Simulation summary

## Y₄CoNi₂Ga (space group Pmm2)
HSEsol results
remark: doubtful: it includes the strain energy of another functional's geometry
energy of mixing from Y4Co3Ga and Y4Ni3Ga in the Pmm2 structure: 63.34 meV/atom